First-principles data

* Sb8Te9 in R-3m: HSE06 + SOC undoped conductivity over relaxation time (300 K) 2.3 ×10¹⁸ per Ω m s, undoped conductivity over relaxation time (600 K) 3.8 ×10¹⁸ per Ω m s, undoped conductivity over relaxation time (900 K) 5.7 ×10¹⁸ per Ω m s
* BaAu2Sn4 in P4_2/mnm: r2SCAN quadrupole coupling size (Au) 71.6 MHz, highest NQR line (Au) 36.4 MHz
* Cu2TiSe3 in C2/m, substitutional bromine impurity at the selenium site (BrSe), 4i site at (0.09, 0, 0.84): HSE06 (remark: further charges may be stable) transition level above valence band (+1/0) 0.43 eV, transition level below conduction band (+1/0) 0.41 eV
* orthorhombic MoGe2(101)/cubic Bi4Ge3O12(100) interface: r2SCAN+rVV10 with HSE06 band edges (remark: this method failed a lab check: a barrier's change between two metals on one substrate) electron barrier 1.61 eV
* cadmium pyroborate in P-1, cadmium interstitial (Cd_i), at the chemical potential limit most favorable to the defect: r2SCAN with HSE06 band edges (remark: further charges may be stable) formation energy with Fermi level at valence band top (charge +1) 0.02 eV
* MnPtSnO6 in P42nm, at 300 K: r2SCAN+U cubic forces at classical thermal displacements percent of harmonic 13, four phonon percent of heat carrying phonons scattering 10, tunnelling percent of conductivity 2
* Nb4AuC3 in P6_3/mmc: r2SCAN field gradient Vzz (Au) -34.1 ×10²¹ V/m², field gradient's asymmetry (Au) 0.00, quadrupole coupling size (Au) 451 MHz, highest NQR line (Au) 225 MHz
* cubic cadmium sulphide in F-43m, tantalum interstitial (Ta_i): r2SCAN with HSE06 band edges (remark: further charges may be stable) transition level above valence band (+5/+4) 0.48 eV, transition level below conduction band (+5/+4) 1.63 eV, transition level above valence band (+4/+3) 1.01 eV, transition level below conduction band (+4/+3) 1.10 eV
* Er2FeSi2 in C2/m: r2SCAN Curie Weiss temperature without 4f moments -260 K
* half-Heusler ThNiSn: GW (G0W0 from r2SCAN) calculated band gap 0.58 eV
* Cs2Mn3PuF12 in C2/m: r2SCAN+U electrons per atom (filled shells, Pu 5f) 4.9
* LaPt2In2 in I4/mmm: r2SCAN field gradient Vzz (Pt) -16.0 ×10²¹ V/m², field gradient's asymmetry (Pt) 0.00
* Gd2Zn(SO4)2(TeO3)2 in P-1, 300 K: r2SCAN median free path (heat carriers) 19 nm, median lifetime (heat carriers) 7.6 ps
* CrRh6Zn in P4/mmm: r2SCAN + SOC magnetic anisotropy constant 0.098 MJ/m³, magnetic anisotropy energy 0.066 meV per magnetic atom
* B0.61N0.16H0.23 glass (mass density 2.078 g cm⁻³): r2SCAN+rVV10 (remark: a learned potential made the glass) Young's modulus 215.519 GPa, mean coordination 4.945, mean bond length 1.700 Å, formation energy -0.240 eV/atom
* NaCuTiS3 in Pnma, substitutional fluorine impurity at the sulfur site (FS), on the 4c site with fractional coordinates (0.09, 0.25, 0.57): HSE06 (remark: further charges may be stable) transition level above valence band (+1/0) 0.62 eV, transition level below conduction band (+1/0) 0.33 eV